Computed values

Task: estimate the RPBE//rev-vdW-DF2 result for the reaction Mo(PhEt)2* → Mo(PhEt)* + PhEt* on Mo(321) precovered with 0.6 PhEt per nm² (1.67 nm² cell, PhEt: ethylbenzene).
Answer: transition-state energy relative to that on the clean surface, both referenced to the gas phase 0.73 eV

Task: estimate the r²SCAN+rVV10//rev-vdW-DF2 result for HCOOH* → CHOH* + O* on acac-precovered Ru(10-15) (1.8 acac/nm²) (1.69 nm² cell, acac: acetylacetonate) (remark: the same calculation in rev-vdW-DF2 missed its lab check on clean surfaces' barriers; the barrier may be far too high, as the path may not begin at the reactant's lowest pose; the barrier may be too low, as DFT didn't follow the whole path; the clean surface was searched harder than the layer; the clean surface's value is doubtful; the clean surface's cell may differ in width).
Answer: transition-state energy relative to that on the clean surface, both referenced to the gas phase -0.27 eV

Q: What does RPBE//rev-vdW-DF2 give for the reaction Rh(C2H4)2(Cp)* + O* → Rh(cyclo[CCHCHCHCH])(C2H4)2* + OH* on Rh(211) precovered with 7.9 O per nm² (in-plane cell area 1.78 nm²) (remark: the layer rearranges into a higher form than its reference, and a lower one may exist; the clean surface's cell may differ in width)?
A: The transition-state energy relative to that on the clean surface, both referenced to the gas phase is 2.79 eV.

Task: estimate the RPBE//rev-vdW-DF2 result for the reaction NH3* → NH2* + H* on Ir(211) precovered with 1.6 (Cp) per nm² (1.82 nm² cell) (remark: the clean surface's cell may differ in width).
Answer: transition-state energy relative to that on the clean surface, both referenced to the gas phase 0.33 eV